Simulation summary

Crystal & Space group & Functional & Result \\
\hline
NbLuN$_{2}$ & No. 194 & r2SCAN shifted to the HSE06 gap & index of refraction at 589 nm for light polarized perpendicular to the c-axis 5.35; index of refraction along c at a wavelength of 589 nm 4.60 \\
AuF$_{2}$ & No. 140 & r2SCAN shifted to the HSE06 gap + SOC & index of refraction at 589 nm for light polarized perpendicular to the c-axis 3.37; index of refraction along c at a wavelength of 589 nm 4.15 \\
U$_{2}$K$_{2}$O$_{7}$ & No. 14 & r2SCAN shifted to the HSE06 gap & real part of the refractive index for E ∥ b at 589 nm 1.94; refractive index at 589 nm nearly normal to the bc plane 1.98; principal index of refraction at λ = 589 nm with vibration direction 8° from c 1.99 \\
Ba4ZrAs4 & P42/nmc & r2SCAN+rVV10 shifted to the HSE06 gap & index of refraction at 589 nm for light polarized perpendicular to the c-axis 3.51; index of refraction along c at a wavelength of 589 nm 3.70 \\